{"formula": "CaMgF4", "sg": "P4/mmm", "xc": "AM05", "remark": "doubtful: the cell and its end members may not have kept one structure", "energy of mixing from CaF2 and MgF2 in the Fm-3m structure [meV/atom]": 42.24}